Computed values

With DFT-PBEsol, we obtain for Cu₂CdSiSe₄ in I4̄2m a hole conductivity effective mass (directional harmonic mean) of 0.158 m0, a Voigt–Reuss–Hill shear modulus of 25.24 GPa, an E_VRH of 67.57 GPa, a C11 of 93.14 GPa and a C12 of 61.90 GPa.
With DFT-r2SCAN, we obtain for InGaAl₆As₈ in Cm a hole conductivity effective mass (directional harmonic mean) of 0.278 m0.
Calculations on double perovskite Ca₂LaNbO₆ (-1% [001] uniaxial strain) with DFT-PBEsol yield a hole conductivity effective mass (directional harmonic mean) of 3.112 m0, an E_strain of 0.608 meV/atom and a σ (uniaxial, tension positive) of -1.292 GPa.
Calculations on Cs₂SnF₂Br₂Cl₂ in Fmmm with DFT-r2SCAN (remark: doubtful) yield a hole conductivity effective mass (directional harmonic mean) of 1.328 m0.